WIr$_8$ [I4/mmm, #139] | DFT (PBEsol) | bulk modulus K 380 GPa
CeCoNiP$_2$ [P4/nmm, #129] | SevenNet-l3i5 (machine-learned potential) | bulk modulus K 165 GPa
HfW2N [P4/nmm] | DFT (r2SCAN) | bulk modulus K 289 GPa
Co$_3$Ni$_2$ [P4/mmm, #123] | MACE-MPA-0 (machine-learned potential) | bulk modulus K 221 GPa
ScNiO$_3$ [R3c, #161] | DFT (PBEsol) | bulk modulus K 183 GPa
AgCuAuI$_2$Br$_2$ [Ama2, #40] | GFN1-xTB (tight binding) | bulk modulus K 18 GPa
Fe$_2$Co$_7$Ni$_3$ [Cm, #8] | EAM (force field) | bulk modulus K 169 GPa
Pd5Au [Cmmm] | EAM (force field) | bulk modulus K 185 GPa
Ti$_7$GaN$_2$ [Fm$\bar{3}$m, #225] | DFT (PBEsol) | bulk modulus K 176 GPa
CaFeCoSiGe [P4mm, #99] | MACE-MPA-0 (machine-learned potential) | bulk modulus K 99 GPa
B2 PdAl, on the lattice of PdGa | hybrid DFT (HSE06) | bulk modulus K 142 GPa
AgSb$_2$Cl$_{12}$ [P$\bar{1}$, #2] | rVV10 | bulk modulus K 18 GPa